With RPBE//rev-vdW-DF2, we obtain for BH(ads) on Rh(211) (slab area 1.07 × 10⁻¹⁴ cm² per cell) (remark: lies above a mixture of thinner and denser layers in rev-vdW-DF2) a mean formation energy per adsorbate (15.0 per nm², against BH3(g) and H2(g)) of -1.50 eV.

Calculations on the gas-phase ligand exchange Ir(CH2CHCHCH2)Cp + AlH3 → IrH(CH2CHCHCH2) + AlH2Cp with transition-state theory with Eckart tunneling on PW6B95-D3(BJ)//ωB97X-D3(BJ) (remark: not checked against measurements; in ωB97M-V at 300 °C it's limited by the products' separation, so only an upper bound; one step's saddle wasn't found in DFT) yield a log10 of the rate constant in cm³ molecule⁻¹ s⁻¹ (100 °C, high-pressure limit) of -28.4, a log10 of the rate constant in cm³ molecule⁻¹ s⁻¹ (200 °C, high-pressure limit) of -23.8, a log10 of the rate constant in cm³ molecule⁻¹ s⁻¹ (300 °C, high-pressure limit) of -20.8 and a log10 of the rate constant in cm³ molecule⁻¹ s⁻¹ (400 °C, high-pressure limit) of -18.6.

With LDA, we obtain for polar orthorhombic ZrO2 (space group Pca2_1) with 6.25% of the cations replaced by Si and 6.25% by Ce (zero pressure, one Zr28Si2Ce2O64 SQS) a mean static permittivity (at fixed strain) of 26.6, a static permittivity along the long axis a (at fixed strain) of 22.4, a static permittivity along b (at fixed strain) of 27.7 and a static permittivity along the polar axis c (at fixed strain) of 29.8.

Calculations on a 6-layer stack of BN in Ab Bc Ab Bc Ab Bc stacking (atomic planes listed from the bottom, A/B/C for anions and a/b/c for cations) with optB86b-vdW (remark: not checked against measurements) yield a valence band maximum relative to the vacuum above of -5.867 eV and a conduction band minimum relative to the vacuum above of -1.564 eV.

Calculations on a Zn atom (bonded to 5 O; 3.59 Å from the defect) at an O vacancy (charge +2; the missing O was bonded to 2 In and 2 Zn; nearest metals Zn at 2.0 Å, In at 2.4 Å, In at 2.4 Å, Zn at 3.0 Å and Ga at 3.4 Å) in amorphous In-Ga-Zn-O (In:Ga:Zn = 1:1:2) with HSE06 on r2SCAN geometries (remark: such values missed their lab check; a learned potential made the glass; includes a lasting rearrangement of the glass) yield a quadrupole coupling C_Q of ⁶⁷Zn of 26.0 MHz.

With r2SCAN+rVV10, we obtain for a Ga2Se3 monolayer (α-In2Se3 prototype) (at -4% biaxial strain, uniform polarization reversal at fixed lattice, starting with the fourfold metal below and sixfold above, s is the path length over all atoms) (remark: not checked against measurements) an electrostatic potential step at s = 0.27 Å (vacuum above minus below) of -1.39 V, an electrostatic potential step at s = 0.54 Å (vacuum above minus below) of -1.30 V, an electrostatic potential step at s = 0.82 Å (vacuum above minus below) of -1.21 V, an electrostatic potential step at s = 1.11 Å (vacuum above minus below) of -1.10 V, an electrostatic potential step at s = 1.4 Å (vacuum above minus below) of -0.94 V and an electrostatic potential step at s = 1.71 Å (vacuum above minus below) of -0.68 V.

Calculations on the reaction Al-O + H2O → Al-OH + H-O of one molecule with one Al-O bond in amorphous Al2SiO5 (at one 1.87 Å bond picked as typical, with the attacked Al bonded to 5 O, and the leaving O to 4 Al at angles of 84°, 123° and 138° to the bond) with rev-vdW-DF2 on r2SCAN+rVV10 geometries (remark: barely checked against measurements; a learned potential made the glass; other bonds change too; probably about 0.2 eV too low, to judge by coupled cluster on molecules; the search is unsure in glasses with a metal; the highest of 2 saddles; includes the molecule's move from another atom, where it may react more easily) yield an activation barrier (from the molecule's lowest state beside the bond) of 2.09 eV.

Calculations on scission of surface-bound CF3C(O)2CHC(CF3)O into surface-bound CHC(CF3)O and CF3C(O)O on Ir(111) with harmonic transition-state theory on RPBE//rev-vdW-DF2 yield a log10 of the forward rate constant in s⁻¹ (200 °C) of 12.1, a log10 of the forward rate constant in s⁻¹ (300 °C) of 12.3, a log10 of the forward rate constant in s⁻¹ (400 °C) of 12.4 and a log10 of the backward rate constant in s⁻¹ (300 °C, per site at unit coverages) of -1.0.

Calculations on the reaction RuO2(OH)(μ-O)* + H2 → (RuO2(OH)(μ-O)·H2)* (with its H-H bond parted) on methylated amorphous SiO2 (a model of SiOCH), with 2.8 Si-CH3 and 1.4 OH per nm², carrying the product of C-H* + RuO4 → C-(RuO4·H)* (1.45 nm² of surface per supercell) with r2SCAN+rVV10 (remark: one patch of a glass that a learned potential made; the slab may have a lower form) yield a H-O distance at the transition state (a bond that the reaction forms, shorter of two) of 1.48 Å, a H-O distance at the transition state (a bond that the reaction forms, longer of two) of 1.85 Å, a H-H distance at the transition state (a bond that the reaction breaks) of 0.83 Å and a lower bound on the transition state's imaginary frequency of 573 cm-1.

With HSE06 on r2SCAN geometries, we obtain for an O atom (bonded to 3 In and 1 Ga; 3.65 Å from the defect) at an O vacancy (charge +2; the missing O was bonded to 3 In; nearest metals In at 2.2 Å, In at 2.5 Å, Ga at 2.7 Å, Zn at 2.7 Å and Zn at 2.8 Å) in amorphous In-Ga-Zn oxide (In:Ga:Zn = 2:1:1) (remark: such values missed their lab check; a learned potential made the glass; includes a lasting rearrangement of the glass) a quadrupole coupling C_Q of ¹⁷O of 3.47 MHz.

Calculations on an In atom (bonded to 6 O; to 5 O without the defect; 3.20 Å from the defect) at interstitial H (charge -1; as a hydroxyl; nearest metals Ga at 2.3 Å, Ga at 2.4 Å, Ga at 3.0 Å, Ga at 3.0 Å and Ga at 3.1 Å) in low-density a-InGaZnO4 (ρ = 5.53 g/cm³) with r2SCAN (remark: not checked against measurements; a learned potential made the glass; metals trap two of the electrons, and in HSE06 such forms are almost never as stable as charge +1; includes a lasting rearrangement of the glass; without the cell's charged background, about 0.2 eV higher per unit of positive charge; with the core hole its sign may differ) yield an initial-state In 1s binding-energy shift (relative to its element's mean in the defect-free film) of -0.60 eV and an initial-state In 1s binding-energy shift (relative to the same atom without the defect) of -0.56 eV.

Calculations on single silver adatom on suspended monolayer GaS without defects with r2SCAN+rVV10 (remark: this method missed its lab check) yield a binding energy (at its deepest site, against the free atom, positive if bound) of 0.53 eV, an energy relative to the free atom (at the transition state for passing through) of 0.63 eV, an energy relative to bulk Ag (at its deepest site) of 2.63 eV and an energy relative to bulk Ag (at the transition state for passing through) of 3.79 eV.

Calculations on off-center Cl_Hf in Al3Hf (space group I4/mmm, tetragonal) (Al3Ti-type structure) with LAK + defect scattering theory (remark: not checked against measurements) yield a residual resistivity in the dilute limit (averaged over directions) of 43.4 μΩ cm per at.%.

Calculations on the Σ49 (853)[-111] symmetric tilt grain boundary in bcc W with LAK + Landauer transport (remark: the same calculation in r2SCAN missed its lab check) yield a specific resistance of 1.46 fΩ m², a mean electron reflection probability of 51.5 % and a Landauer conductance per area of 0.3530 ×10¹⁵ S/m².

With LAK on r2SCAN geometries, we obtain for an O atom (bonded to 1 In and 2 Ga; 3.27 Å from the defect) at interstitial H (charge +1; as a hydroxyl; nearest metals Zn at 2.5 Å, Zn at 2.7 Å, Zn at 2.8 Å, In at 2.9 Å and Ga at 3.6 Å) in amorphous In-Ga-Zn oxide (In:Ga:Zn = 4:2:3) (remark: such values missed their lab check; a learned potential made the glass; the sign means little, as η is near 1) a quadrupole coupling C_Q of ¹⁷O of -4.75 MHz.

With CCSD(T)//ωB97X-D3(BJ), we obtain for the reaction Mo(CO)(PF3)(g) + e⁻ → Mo(CO)⁻(g) + PF3(g) (remark: not checked against measurements; some of this molecule's thresholds have a large triples correction; a ground state's spin is unsure) a thermochemical threshold energy at 0 K of 0.57 eV.